Simulation summary

The reaction BuSH → SBu* + H* (by S-H scission, opening one of the surface's Si-Si bonds; BuSH = butanethiol) on (110) face of silicon in which every outermost atom carries one hydrogen atom (cell footprint 1.25 nm²) was studied in ωB97M-V//r2SCAN+rVV10 (remark: r2SCAN+rVV10 missed its lab check on barriers), where its activation barrier (from the adsorbed state) equals 1.78 eV and its transition-state energy (relative to the separated reactants) equals 1.31 eV. Within HSE06-D3(BJ)//r2SCAN+rVV10, the etch step (*O)SiF3 + CF2(g) → SiF3-CF2-*O (CF2 inserting into the Si-O back bond; once the site has reacted with 1 HF) on amorphous SiO<sub>2</sub> with 4.1 × 10¹⁴ F atoms/cm² (at a site with one Si that starts bonded to F at 1.56, F at 1.57, F at 1.57 and O at 1.61 Å, whose 1.61 Å bond breaks, 1.45 nm² cell) (remark: r2SCAN+rVV10 missed its lab check on barriers; one patch of a glass that a learned potential made; one site of one small amorphous model; the surface is metastable, as it has a lower form) is found to have an activation barrier (from the adsorbed state) of 0.61 eV, a transition-state energy (relative to the separated reactants) of 0.44 eV, a reverse barrier of 1.42 eV and an overall barrier (largest rise from any state to a later one) of 0.61 eV.